Computed values

When HBr/α-MoO₃(010) (clean surface) (0.77 intact molecules per nm²) is calculated with r2SCAN+rVV10 (remark: not checked against measurements), the energy of adsorption, negative when adsorption is favorable is -0.19 eV.
When a C atom (in C6H18HfN3; bonded to 3 H and N; one of 6 alike) of the adsorbed product of the step Hf(NMe2)4 → Hf(NMe2)3* + NMe2* on pristine TiN (100) facet (adsorption density 0.86 nm⁻²) is calculated with PBEsol ΔSCF on r2SCAN+rVV10 geometries (remark: not checked against measurements; the program warned about the relaxation's electronic state; the product may have lower forms; the hole is probably overscreened in this small cell), the work-function-corrected C 1s BE shift (adsorbate-free surface Φ added) relative to C bonded to 3 H and N in gas-phase TDMAHf is -1.55 eV.